Calculated properties

r2SCAN run on PrIn2Sn [P4/mmm] (remark: 4f moments left out) finished: net magnetic moment μ = 0.00 Bohr magnetons per atom
r2SCAN run on AuGa [Pnma] finished: bulk modulus = 100 GPa
r2SCAN run on ScMgNi2Ge2 [P21/m], nonmagnetic calculation finished: volumetric mass density = 6.07 g cm⁻³, cohesive energy (E_coh) = 4.41 eV per atom, N(E_F) = 0.495 per eV per atom
r2SCAN run on Y3AsSe2 [Immm] finished: E_f = -2.00 eV per atom
revTPSS run on Hf2AlN MAX phase finished: net magnetic moment μ = 0.00 Bohr magnetons per atom
a hydrogen-like model (on r²SCAN's band mass) run on pyrochlore cadmium pyrotantalate, Zn at an interstitial site (remark: a hydrogen-like estimate) finished: donor level below the CBM = 0.00 eV, ionisation energy of the defect's deepest level with respect to the closer band edge = 0.00 eV
r2SCAN run on Co7Pt [Fm-3m], single copper impurity atom finished: Cu solution energy E_sol = 0.20 eV, solution enthalpy ΔH_sol of Cu at the solid solubility limit = 0.25 eV, Cu-induced volume change per dopant atom = -5.3 Å³, solution enthalpy difference (at saturation minus from the element) = 0.05 eV
r2SCAN run on Fe5SiB2 [I4/mcm], (001) surface finished: vacuum work function = 4.69 eV
r²SCAN+rVV10 run on (100)-oriented Ca3Pd2Al9 surface [Immm] finished: surface energy σ = 1.24 J/m^2
r2SCAN run on Zr5CrSb2 [I4/mcm] finished: volumetric mass density = 7.19 g cm⁻³, formation energy ΔE_cp relative to the most competing phases = 33 meV/atom, cohesive energy (E_coh) = 5.15 eV per atom, N(E_F) = 0.75 per eV per atom
the study of adsorption in HSE06+D4 (starting from r²SCAN's structures) run on (100)-oriented MgZn3S4 surface [P-43m] finished: CO adsorption energy (HSE06+D4) = -0.29 eV
r2SCAN run on RaAlF5 [P212121] finished: volumetric mass density = 5.81 g cm⁻³, formation energy ΔE_cp relative to the most competing phases = -5 meV/atom, cohesive energy (E_coh) = 5.37 eV per atom